When CaSnO2S (P4mm) (at 300 K) is calculated with r2SCAN, the 3rd-order/2nd-order force ratio in percent for thermal displacements with classical statistics is 17, the four-phonon percentage of the total scattering rate of heat-carrying phonons is 5 and the percentage contribution of tunneling to thermal conductivity is 1.
We ran r2SCAN on potassium electro-sodalite (K4Al3Si3O12) (at 600 K) and found that its 3rd-order/2nd-order force ratio in percent for thermal displacements with classical statistics is 21, its four-phonon percentage of the total scattering rate of heat-carrying phonons is 18 and its percentage contribution of tunneling to thermal conductivity is 47.
We ran r2SCAN on Sc7BCl12 (R3) (at 300 K) and found that its 3rd-order/2nd-order force ratio in percent for thermal displacements with classical statistics is 20, its four-phonon percentage of the total scattering rate of heat-carrying phonons is 5 and its percentage contribution of tunneling to thermal conductivity is 9.
When ThCl4 (I41/a) (at 300 K) is calculated with r²SCAN+rVV10, the 3rd-order/2nd-order force ratio in percent for thermal displacements with classical statistics is 17, the four-phonon percentage of the total scattering rate of heat-carrying phonons is 7 and the percentage contribution of tunneling to thermal conductivity is 7.
When tin(IV) fluoride (I4/mmm) (at 300 K) is calculated with r²SCAN+rVV10, the 3rd-order/2nd-order force ratio in percent for thermal displacements with classical statistics is 18, the four-phonon percentage of the total scattering rate of heat-carrying phonons is 15 and the percentage contribution of tunneling to thermal conductivity is 6.
We ran r2SCAN on NaBa3TaO6 (R-3c) (at 600 K) and found that its 3rd-order/2nd-order force ratio in percent for thermal displacements with classical statistics is 25, its four-phonon percentage of the total scattering rate of heat-carrying phonons is 11 and its percentage contribution of tunneling to thermal conductivity is 23.
We ran r²SCAN+rVV10 on tantalum trisulfide (C2/m) (at 600 K) and found that its 3rd-order/2nd-order force ratio in percent for thermal displacements with classical statistics is 20, its four-phonon percentage of the total scattering rate of heat-carrying phonons is 8 and its percentage contribution of tunneling to thermal conductivity is 6.
We ran r2SCAN on VPd3 (Pm-3m) (at 600 K) and found that its 3rd-order/2nd-order force ratio in percent for thermal displacements with classical statistics is 24, its four-phonon percentage of the total scattering rate of heat-carrying phonons is 15 and its percentage contribution of tunneling to thermal conductivity is 10.
We ran r2SCAN on Sr2Mg17 (P6_3/mmc) (at 300 K) and found that its 3rd-order/2nd-order force ratio in percent for thermal displacements with classical statistics is 19, its four-phonon percentage of the total scattering rate of heat-carrying phonons is 5 and its percentage contribution of tunneling to thermal conductivity is 15.
When ZnInRhO4 (Imma) (at 300 K) is calculated with r2SCAN, the 3rd-order/2nd-order force ratio in percent for thermal displacements with classical statistics is 16, the four-phonon percentage of the total scattering rate of heat-carrying phonons is 5 and the percentage contribution of tunneling to thermal conductivity is 1.
When lead sesquioxide (R-3) (at 600 K) is calculated with r²SCAN+rVV10, the 3rd-order/2nd-order force ratio in percent for thermal displacements with classical statistics is 25, the four-phonon percentage of the total scattering rate of heat-carrying phonons is 10 and the percentage contribution of tunneling to thermal conductivity is 18.
We ran r2SCAN on Tb2Cu(SO4)2(TeO3)2 (P-1) (at 300 K) and found that its 3rd-order/2nd-order force ratio in percent for thermal displacements with classical statistics is 13, its four-phonon percentage of the total scattering rate of heat-carrying phonons is 18 and its percentage contribution of tunneling to thermal conductivity is 12.
When half-Heusler hafnium nickel tin (at 300 K) is calculated with r2SCAN, the 3rd-order/2nd-order force ratio in percent for thermal displacements with classical statistics is 12, the four-phonon percentage of the total scattering rate of heat-carrying phonons is 4 and the percentage contribution of tunneling to thermal conductivity is 0.00.
We ran r²SCAN+rVV10 on Sr2ZnAsP (Cmc2_1) (at 300 K) and found that its 3rd-order/2nd-order force ratio in percent for thermal displacements with classical statistics is 18, its four-phonon percentage of the total scattering rate of heat-carrying phonons is 11 and its percentage contribution of tunneling to thermal conductivity is 9.
When Zr2N2S (P-3m1) (at 300 K) is calculated with r2SCAN, the 3rd-order/2nd-order force ratio in percent for thermal displacements with classical statistics is 13, the four-phonon percentage of the total scattering rate of heat-carrying phonons is 5 and the percentage contribution of tunneling to thermal conductivity is 1.
When MgNiFe4O8 (C2/m) (at 300 K) is calculated with r²SCAN+U, the 3rd-order/2nd-order force ratio in percent for thermal displacements with classical statistics is 17, the four-phonon percentage of the total scattering rate of heat-carrying phonons is 3 and the percentage contribution of tunneling to thermal conductivity is 2.
When RbCr3S3 (P6_3/m) (at 300 K) is calculated with r2SCAN, the 3rd-order/2nd-order force ratio in percent for thermal displacements with classical statistics is 20, the four-phonon percentage of the total scattering rate of heat-carrying phonons is 16 and the percentage contribution of tunneling to thermal conductivity is 3.
We ran r²SCAN+U on ZnFe(PO4)2 (P2_1/m) (at 600 K) and found that its 3rd-order/2nd-order force ratio in percent for thermal displacements with classical statistics is 22, its four-phonon percentage of the total scattering rate of heat-carrying phonons is 19 and its percentage contribution of tunneling to thermal conductivity is 30.
We ran r2SCAN on AgPN2 (I-42d) (at 300 K) and found that its 3rd-order/2nd-order force ratio in percent for thermal displacements with classical statistics is 13, its four-phonon percentage of the total scattering rate of heat-carrying phonons is 20 and its percentage contribution of tunneling to thermal conductivity is 2.
We ran r²SCAN+rVV10 on GaAlS3 (Cmc2_1) (at 600 K) and found that its 3rd-order/2nd-order force ratio in percent for thermal displacements with classical statistics is 22, its four-phonon percentage of the total scattering rate of heat-carrying phonons is 8 and its percentage contribution of tunneling to thermal conductivity is 7.
We ran r2SCAN on La2MnN3 (Immm) (at 600 K) and found that its 3rd-order/2nd-order force ratio in percent for thermal displacements with classical statistics is 19, its four-phonon percentage of the total scattering rate of heat-carrying phonons is 9 and its percentage contribution of tunneling to thermal conductivity is 7.
When KMnBi (P4/nmm) (at 300 K) is calculated with r²SCAN+rVV10, the 3rd-order/2nd-order force ratio in percent for thermal displacements with classical statistics is 23, the four-phonon percentage of the total scattering rate of heat-carrying phonons is 8 and the percentage contribution of tunneling to thermal conductivity is 1.
We ran r2SCAN on spinel CdIn2O4 (Fd-3m) (at 600 K) and found that its 3rd-order/2nd-order force ratio in percent for thermal displacements with classical statistics is 25, its four-phonon percentage of the total scattering rate of heat-carrying phonons is 10 and its percentage contribution of tunneling to thermal conductivity is 7.
We ran r2SCAN on Ca2P2Se6 (P2_1/c) (at 300 K) and found that its 3rd-order/2nd-order force ratio in percent for thermal displacements with classical statistics is 18, its four-phonon percentage of the total scattering rate of heat-carrying phonons is 13 and its percentage contribution of tunneling to thermal conductivity is 19.